First-principles data

a-Fe66Co19P15 (at.%) was studied in r2SCAN meta-GGA (remark: a learned potential made the glass), where its density equals 7.442 g/cm³, its mean coordination equals 12.4, its mean bond length equals 2.559 Å and its formation energy equals -0.0685 eV/atom.
non-crystalline (SiO2)0.625(B2O3)0.136(TiO2)0.239 was studied in r2SCAN meta-GGA (remark: a learned potential made the glass), where its static dielectric constant equals 5.10.
Within r2SCAN meta-GGA, non-crystalline As48Te52 (at.%) (remark: a learned potential made the glass) is found to have a static dielectric constant of 29.5.
Within r2SCAN meta-GGA, non-crystalline Sb39Te24Se37 (at.%) (remark: a learned potential made the glass) is found to have a static dielectric constant of 36.4.
amorphous Si76H18C6 at 2.363 g/cm³ was studied in r2SCAN+rVV10 (remark: a learned potential made the glass), where its Young's modulus equals 110 GPa, its mean coordination equals 4.02, its mean bond length equals 2.291 Å, its formation energy equals 0.218 eV/atom and its pressure equals 4.3 GPa.
amorphous Zr59Y35Ti6 oxide was studied in r2SCAN with HSE06's shift (remark: a learned potential made the glass), where its calculated Tauc gap equals 4.82 eV and its refractive index at 633 nm equals 2.118.
Within r2SCAN meta-GGA, amorphous Si80Y20 oxynitride with 45% N (remark: a learned potential made the glass) is found to have a static dielectric constant of 8.96.
Within r2SCAN meta-GGA, non-crystalline Ge17As19Se59S5 (at.%) (remark: a learned potential made the glass) is found to have a static dielectric constant of 8.90.
non-crystalline (In2O3)0.25(SnO2)0.325(MgO)0.3(WO3)0.125 was studied in r2SCAN+rVV10 (remark: a learned potential made the glass), where its density equals 6.207 g/cm³, its Young's modulus equals 105 GPa, its mean coordination of the cations equals 5.56, its mean bond length equals 2.079 Å and its formation energy equals -2.06 eV/atom.
Within r2SCAN+rVV10, non-crystalline (HfO2)0.779(TiO2)0.195(Al2O3)0.026 (remark: a learned potential made the glass) is found to have a density of 8.291 g/cm³, a Young's modulus of 148 GPa, a mean coordination of the cations of 6.18, a mean bond length of 2.066 Å and a formation energy of -3.63 eV/atom.
Within a learned potential, non-crystalline Al0.55Si0.36La0.09O0.88N0.54 is found to have a density of 3.345 g/cm³, a number density of 82.38 atoms/nm³ and a mean coordination of the cations of 4.446.
Within r2SCAN with HSE06's shift, non-crystalline (SiO2)0.78(B2O3)0.11(Al2O3)0.079(La2O3)0.03 (remark: a learned potential made the glass) is found to have a refractive index at 633 nm of 1.485.